With DFT-r2SCAN, we obtain for rhombohedral Hf2AuAl3 (R-3m) a mean atoms-in-molecules (AIM) basin volume for Hf of 16.8 Å³, a mean atoms-in-molecules (AIM) basin volume for Au of 28.9 Å³ and a mean atoms-in-molecules (AIM) basin volume for Al of 13.7 Å³. With DFT-r2SCAN, we obtain for Ca4YPt5 (P4/mmm) a mean atoms-in-molecules (AIM) basin volume for Ca of 12.6 Å³, a mean atoms-in-molecules (AIM) basin volume for Y of 13.9 Å³ and a mean atoms-in-molecules (AIM) basin volume for Pt of 29.0 Å³.